According to B3LYP-D4/C-PCM with no outer waters, Fe(C2H9N2)(OH)(H2O)4³⁺ (aq) (octahedral, sextet, ligand bound by 1 amine N, protonated at amine N; ligand, in any protonation state: ethylenediamine) has a bond length from Fe to the ligand's amine N of 2.143 Å, a bond length from Fe to hydroxide of 1.850 Å, a shortest bond length from Fe to water of 2.083 Å and a longest bond length from Fe to water of 2.149 Å.